DFT results

We ran r²SCAN on Ca₂CuGa₃Al₄ (P4̄m2) and found that its E_f is -0.37 eV atom⁻¹. When Na₂CdGeS₄ (I4̄) is calculated with r2SCAN+rVV10, the occupied S 3p band centre relative to the VBM is -1.62 eV. When C5H7I3N2 (P-1) is calculated with r2SCAN+rVV10, the E_hull is 168 meV per atom, the cohesive energy is 4.19 eV atom⁻¹, the D_calc is 2.96 g/cm^3 and the SOC-corrected formation energy is -0.142 eV atom⁻¹. When Tl2Cu3RhF12 (C2/m) is calculated with r²SCAN, the spontaneous magnetization is 0.083 T and the Fermi-level spin polarization is -20 %. We ran r2SCAN+rVV10 on NbOBr₂Cl (C2) and found that its modulus of rigidity is 12.4 GPa, its Young's modulus (Y) is 30.5 GPa, its ν is 0.23, its D_calc is 4.05 g/cm^3, its modulus of hydrostatic compression is 16.0 GPa and its Ranganathan–Ostoja-Starzewski anisotropy index is 1.9. We ran r²SCAN on Sc₂Zn₃Ge₃ (Pmmm) and found that its (ρλ)_max (worst transport axis) is 14.0 ×10⁻¹⁶ Ω m². We ran r²SCAN on SrNiIr₂Ga₄ (R3̄m) and found that its volume per atom is 17.5 A^3/atom. When ilmenite-type NaMgCl₃ is calculated with HSE, the calculated band gap is 6.78 eV.